Crystal	Case	Method	Remark	Result
5-atom molybdenum cluster on the α-cristobalite SiO2(101) surface functionalized with 4.9 NH2 groups per nm²	lowest-energy geometry found, no chemical reaction with the support	rev-vdW-DF2	the same calculation in r2SCAN+rVV10 missed its lab check; may include a change of the surface itself; rests on an intact structure that is metastable against reacting with the surface; the surface is metastable, as it has a lower form	per-atom dissociation energy of the supported cluster into isolated adatoms 3.23 eV; E_(N−1) + E_1 − E_N (adsorbed clusters and isolated adatom) 4.06 eV; energy per atom relative to the bulk metal 3.02 eV; mean adsorption energy per atom relative to free atoms (positive = exothermic) 3.74 eV; E_frag (3 + 2 atoms, fragments adsorbed) 3.91 eV
Ag_2/α-Al2O3(0001) (clean surface)	lowest-energy geometry found, no chemical reaction with the support	r2SCAN+rVV10	this method missed its lab check; the flat form isn't level	per-atom dissociation energy of the supported cluster into isolated adatoms 0.93 eV; E_(N−1) + E_1 − E_N (adsorbed clusters and isolated adatom) 1.87 eV; energy per atom relative to the bulk metal 1.35 eV; mean adsorption energy per atom relative to free atoms (positive = exothermic) 1.82 eV
Co_3 on clean TiN(100)	lowest-energy geometry found, no chemical reaction with the support	RPBE	the same calculation in r2SCAN+rVV10 missed its lab check	per-atom dissociation energy of the supported cluster into isolated adatoms 0.78 eV; E_(N−1) + E_1 − E_N (adsorbed clusters and isolated adatom) 1.06 eV; energy per atom relative to the bulk metal 1.72 eV; mean adsorption energy per atom relative to free atoms (positive = exothermic) 2.63 eV
Cu_6 adsorbed on Si(100)-(2×1) with every dimer terminated as OH–Si–Si–H and all OH ends on the same side of the row	lowest-energy geometry found, no chemical reaction with the support	GGA-PBEsol	the same calculation in r2SCAN+rVV10 missed its lab check; an atom lies within the surface; includes the cost of raising sunken adatoms to the surface; rests on an intact structure that is metastable against reacting with the surface; the flat form isn't level	per-atom dissociation energy of the supported cluster into isolated adatoms 0.42 eV; E_(N−1) + E_1 − E_N (adsorbed clusters and isolated adatom) 0.66 eV
Rh_5 cluster adsorbed on Cu(100)	lowest-energy geometry found, no chemical reaction with the support	r2SCAN+rVV10	this method missed its lab check; the program warned about an electronic state	per-atom dissociation energy of the supported cluster into isolated adatoms 0.69 eV; energy per atom relative to the bulk metal 1.00 eV; mean adsorption energy per atom relative to free atoms (positive = exothermic) 4.79 eV; E_frag (3 + 2 atoms, fragments adsorbed) 1.19 eV
Ni_4 cluster adsorbed on Ru(0001)	lowest-energy geometry found, no chemical reaction with the support	r2SCAN+rVV10	this method missed its lab check; the program warned about an electronic state	per-atom dissociation energy of the supported cluster into isolated adatoms 0.29 eV; E_(N−1) + E_1 − E_N (adsorbed clusters and isolated adatom) 0.39 eV; energy per atom relative to the bulk metal 0.51 eV; mean adsorption energy per atom relative to free atoms (positive = exothermic) 4.33 eV; E_frag (2 + 2 atoms, fragments adsorbed) 0.70 eV
Au3 cluster adsorbed on monolayer MoS2	lowest-energy geometry found, no chemical reaction with the support	rev-vdW-DF2	the same calculation in r2SCAN+rVV10 missed its lab check	per-atom dissociation energy of the supported cluster into isolated adatoms 0.99 eV; E_(N−1) + E_1 − E_N (adsorbed clusters and isolated adatom) 1.07 eV; energy per atom relative to the bulk metal 1.48 eV; mean adsorption energy per atom relative to free atoms (positive = exothermic) 1.89 eV
Sn_3 on clean Ta-terminated θ-TaN(0001)	lowest-energy geometry found, no chemical reaction with the support	r2SCAN+rVV10	this method missed its lab check; the program warned about an electronic state; the slab's magnetism may be an artefact; a cluster changed between flat and heaped in this method	per-atom dissociation energy of the supported cluster into isolated adatoms 0.18 eV; E_(N−1) + E_1 − E_N (adsorbed clusters and isolated adatom) 0.24 eV; mean adsorption energy per atom relative to free atoms (positive = exothermic) 4.92 eV
adsorbed iron cluster of 4 atoms on clean monoclinic HfO2(-111)	lowest-energy geometry found, no chemical reaction with the support	r2SCAN+rVV10	this method missed its lab check; rests on an intact structure that is metastable against reacting with the surface	per-atom dissociation energy of the supported cluster into isolated adatoms 0.96 eV; E_(N−1) + E_1 − E_N (adsorbed clusters and isolated adatom) 1.40 eV